{"compound": "ScAl", "space_group": "Cmcm, orthorhombic", "method": "r2SCAN meta-GGA", "largest local moment [μB]": 0.29, "saturation magnetization [T]": 0.10, "absolute value of the spin polarization at EF [%]": 14, "energy advantage of parallel spin alignment over the best alternative arrangement [meV per magnetic atom]": 3}
{"compound": "MnPdF6", "space_group": "R-3, rhombohedral", "method": "DFT (PBE)", "largest local moment [μB]": 2.41, "saturation magnetization [T]": 0.00, "energy advantage of parallel spin alignment over the best alternative arrangement [meV per magnetic atom]": -23}
{"compound": "LaNiAc2O6", "space_group": "P2/m, monoclinic", "method": "r2SCAN meta-GGA", "remark": "the magnetic order is undecided", "largest local moment [μB]": 0.76, "saturation magnetization [T]": 0.07, "energy advantage of parallel spin alignment over the best alternative arrangement [meV per magnetic atom]": 0.0}
{"compound": "La5Sn3", "space_group": "P63/mcm, hexagonal", "method": "DFT (PBE)", "largest local moment [μB]": 0.04, "saturation magnetization [T]": 0.02, "absolute value of the spin polarization at EF [%]": 17}
{"compound": "CuFeS4", "space_group": "P21/c, monoclinic", "method": "DFT (PBE)", "largest local moment [μB]": 0.23, "saturation magnetization [T]": 0.04, "absolute value of the spin polarization at EF [%]": 12, "energy advantage of parallel spin alignment over the best alternative arrangement [meV per magnetic atom]": 4}
{"compound": "LiCoP3O9", "space_group": "P212121, orthorhombic", "method": "r²SCAN+U", "remark": "the magnetic order is undecided", "largest local moment [μB]": 2.65, "saturation magnetization [T]": 0.23}
{"compound": "Co4F15", "space_group": "P1, triclinic", "method": "r²SCAN+U", "largest local moment [μB]": 3.11, "saturation magnetization [T]": 0.05, "energy advantage of parallel spin alignment over the best alternative arrangement [meV per magnetic atom]": -21}
{"compound": "PbCrS2Cl", "space_group": "Pnma, orthorhombic", "method": "DFT (PBE)", "largest local moment [μB]": 2.71, "saturation magnetization [T]": 0.31, "energy advantage of parallel spin alignment over the best alternative arrangement [meV per magnetic atom]": 0.0}